Pa3B2C4 (space group Immm) was studied in r2SCAN meta-GGA, where its Fermi-level density of states g(EF) in the presence of SOC equals 0.42 per eV per atom.

BaZnO2 (space group Pna21) was studied in r2SCAN meta-GGA, where its principal component of the electric field gradient at the barium site equals -7.91 ×10²¹ V/m², its EFG asymmetry parameter η at the Ba site equals 0.61, its magnitude of CQ(Ba) equals 45.1 MHz, its position of the highest-frequency peak in the barium NQR spectrum equals 23.9 MHz, its principal component of the electric field gradient at the zinc site equals -2.55 ×10²¹ V/m² and its EFG asymmetry parameter η at the Zn site equals 0.12.

Within r2SCAN+rVV10, BiBaTlBr6 (space group P-31c) is found to have an E_form of -1.37 eV atom⁻¹.

Within r2SCAN meta-GGA, Au2CaP4 (space group Fddd) is found to have a C11 of 91.7 GPa, a C12 of 72.7 GPa, a C13 of 42.0 GPa, a C22 of 87.3 GPa, a C23 of 25.1 GPa and a C33 of 68.8 GPa.